Crystal & Symmetry & System & Theory & Remark & Result \\
\hline
monoclinic SnZnNa2Se2S2 & #5 & - & r2SCAN & - & static dielectric constant 7.4 \\
triclinic W2HgZn3O8 & #1 & -1.2% [001] uniaxial strain & PET-MAD-S 1.6 (machine-learned potential) & - & energy relative to the unstrained cell 0.319 meV/atom; uniaxial stress, positive in tension -0.593 GPa \\
tetragonal Ni2Ir2GeSi & #99 & - & WC & - & theoretical band gap 0.00 eV \\
monoclinic ordered MgS0.25Se0.75 & #8 & - & r2SCAN & - & volume 25.3 Å³/atom \\
rhombohedral Sr2BN2I & #166 & - & BEEF-vdW & - & elastic constant C33 67.91 GPa; elastic constant C44 9.86 GPa; Poisson's ratio (Hill average) 0.326; longitudinal speed of sound in a polycrystal 3.979 km/s; transverse speed of sound in a polycrystal 2.022 km/s; elastic Debye temperature 232.9 K \\
tetragonal BiK2OF5 & #107 & - & HSE06 & - & formation energy -2.16 eV/atom \\
orthorhombic Al2ZrZn3Ir6 & #71 & (100) plane strained biaxially by -1.5% & r2SCAN & without LO-TO splitting & highest zone-center phonon 358 cm-1 \\
Al3P2As & Imm2 & - & optB88-vdW & - & hole mass (harmonic mean over directions) 0.360 m_e \\